compound  system  method  result
third intermediate in the aqueous cleavage of the Si-O bond of Si(OSiH3)(OH)F-OSiH3 (a cluster model of SiO2) by water (helped by H3PO4)  3 further explicit waters, etchant at 1 mol/L, associative path; at this point: adduct  ωB97M-V/SMD//B3LYP-D4  Si-O Wiberg bond order (bond to the leaving group) 0.38; intrinsic atomic orbital charge on the central Si 1.92 e; intrinsic atomic orbital charge on the leaving O -0.84 e
first transition state in the aqueous cleavage of the Si-O bond of SiF2-O in the ring SiF2O(SiH2O)4 (a cluster model of SiO2) by HF with H3O⁺  3 further explicit waters, etchant at 1 mol/L, its parts already together, associative path; at this point: Si-F forms and H transfer  ωB97M-V/SMD//B3LYP-D4  Si-O Wiberg bond order (bond to the leaving group) 0.74; intrinsic atomic orbital charge on the central Si 2.03 e; intrinsic atomic orbital charge on the leaving O -1.01 e; Si-F Wiberg bond order (forming bond) 0.18
the first intermediate in the aqueous cleavage of the Si-O bond of Si(OSiH3)2(OH)-OSiH3 (a cluster model of SiO2) by acetic acid  3 further explicit waters, etchant at 1 mol/L, associative path; at this point: adduct  ωB97M-V/SMD//B3LYP-D4  Si-O Wiberg bond order (bond to the leaving group) 0.55; intrinsic atomic orbital charge on the central Si 1.86 e; intrinsic atomic orbital charge on the leaving O -0.98 e
second transition state in the aqueous cleavage of the Si-O bond of Si(OH)3-OGe(OH)3 (a cluster model of SiGe's oxide) by water  3 further explicit waters, in pure water, associative path; at this point: 2 H transfers  ωB97M-V/SMD//B3LYP-D4  Si-O Wiberg bond order (bond to the leaving group) 0.64; intrinsic atomic orbital charge on the central Si 1.86 e; intrinsic atomic orbital charge on the leaving O -0.98 e
the third transition state in the aqueous cleavage of the Si-O bond of Si(NH2)2(OH)-OSiH3 (a cluster model of silicon oxynitride) by H3PO4  3 further explicit waters, etchant at 1 mol/L, associative path; at this point: Si-O forms  ωB97M-V/SMD//B3LYP-D4  Si-O Wiberg bond order (bond to the leaving group) 0.65; intrinsic atomic orbital charge on the central Si 1.81 e; intrinsic atomic orbital charge on the leaving O -1.03 e; Si-O Wiberg bond order (forming bond) 0.21
second intermediate in the aqueous cleavage of the Si-O bond of Si(OH)F2-OSi(OH)3 (a cluster model of SiO2) by HF with H3O⁺  3 further explicit waters, etchant at 1 mol/L, its parts already together, associative path; at this point: adduct  ωB97M-V/SMD//B3LYP-D4  Si-O Wiberg bond order (bond to the leaving group) 0.41; intrinsic atomic orbital charge on the central Si 2.04 e; intrinsic atomic orbital charge on the leaving O -0.88 e
the third transition state in the aqueous cleavage of the Si-O bond of Si(OSiH3)3-OSiH3 (a cluster model of SiO2) by HF2⁻  3 further explicit waters, etchant at 1 mol/L, associative path; at this point: Si-O breaks  ωB97M-V/SMD//B3LYP-D4  Si-O Wiberg bond order (bond to the leaving group) 0.22; intrinsic atomic orbital charge on the central Si 1.94 e; intrinsic atomic orbital charge on the leaving O -0.88 e
first intermediate in the aqueous cleavage of the Si-O bond of Si(OH)3-OH by water  3 further explicit waters, in pure water, associative path; at this point: adduct  ωB97M-V/SMD//B3LYP-D4  Si-O Wiberg bond order (bond to the leaving group) 0.63; intrinsic atomic orbital charge on the central Si 1.89 e; intrinsic atomic orbital charge on the leaving O -0.95 e
the third intermediate in the aqueous cleavage of the Si-O bond of Si(NH2)3-OSiH3 (a cluster model of silicon oxynitride) by HF  3 further explicit waters, etchant at 1 mol/L, associative path; at this point: adduct  ωB97M-V/SMD//B3LYP-D4  Si-O Wiberg bond order (bond to the leaving group) 0.56; intrinsic atomic orbital charge on the central Si 1.79 e; intrinsic atomic orbital charge on the leaving O -1.04 e; Si-F Wiberg bond order (new bond) 0.47
first intermediate in the aqueous cleavage of the Si-O bond of SiF3-OAs(OH)2 (a cluster model of arsenic-doped oxide) by HF  3 further explicit waters, etchant at 1 mol/L, associative path; at this point: adduct  ωB97M-V/SMD//B3LYP-D4  Si-O Wiberg bond order (bond to the leaving group) 0.70; intrinsic atomic orbital charge on the central Si 2.03 e; intrinsic atomic orbital charge on the leaving O -0.96 e
first intermediate in the aqueous cleavage of the Si-O bond of Si(OH)2F-OSiH3 (a cluster model of SiO2) by HF with H3PO4  3 further explicit waters, etchant at 1 mol/L, its parts already together, associative path; at this point: adduct  ωB97M-V/SMD//B3LYP-D4  Si-O Wiberg bond order (bond to the leaving group) 0.70; intrinsic atomic orbital charge on the central Si 1.95 e; intrinsic atomic orbital charge on the leaving O -1.02 e
third transition state in the aqueous cleavage of the Si-O bond of Si(OSiH3)2(NH2)-OSiH3 (a cluster model of silicon oxynitride) by HF with H3O⁺  3 further explicit waters, etchant at 1 mol/L, its parts already together, associative path; at this point: H transfer  ωB97M-V/SMD//B3LYP-D4  Si-O Wiberg bond order (bond to the leaving group) 0.49; intrinsic atomic orbital charge on the central Si 1.84 e; intrinsic atomic orbital charge on the leaving O -0.90 e
aqueous-phase Si(OSiH3)(CH3)2-OSiH3  pre-attack state, target bond denoted by the dash  ωB97M-V/SMD//B3LYP-D4  Si-O Wiberg bond order (bond to the leaving group) 0.71; intrinsic atomic orbital charge on the central Si 1.73 e; intrinsic atomic orbital charge on the leaving O -1.01 e; HOMO energy -10.277 eV; LUMO energy (may be a diffuse state) 0.916 eV
third transition state in the aqueous cleavage of the Si-O bond of Si(OH)3-OZr(OH)3 (a cluster model of a silicate of Zr) by acid hydrolysis with H3O⁺  3 further explicit waters, etchant at 1 mol/L, associative path; at this point: Si-O breaks  ωB97M-V/SMD//B3LYP-D4  Si-O Wiberg bond order (bond to the leaving group) 0.24; intrinsic atomic orbital charge on the central Si 1.91 e; intrinsic atomic orbital charge on the leaving O -0.82 e
intermediate in the aqueous cleavage of the Si-O bond of Si(OH)3-OSiH3 (a cluster model of SiO2) by HO2⁻ (keeping its O-O bond)  3 further explicit waters, etchant at 1 mol/L, associative path; at this point: adduct  ωB97M-V/SMD//B3LYP-D4  Si-O Wiberg bond order (bond to the leaving group) 0.57; intrinsic atomic orbital charge on the central Si 1.85 e; intrinsic atomic orbital charge on the leaving O -1.04 e
the first transition state in the aqueous cleavage of the Si-O bond of Si(OH)2F-OSiH3 (a cluster model of SiO2) by F⁻  3 further explicit waters, etchant at 1 mol/L, associative path; at this point: Si-F forms  ωB97M-V/SMD//B3LYP-D4  Si-O Wiberg bond order (bond to the leaving group) 0.70; intrinsic atomic orbital charge on the central Si 1.96 e; intrinsic atomic orbital charge on the leaving O -1.02 e; Si-F Wiberg bond order (forming bond) 0.17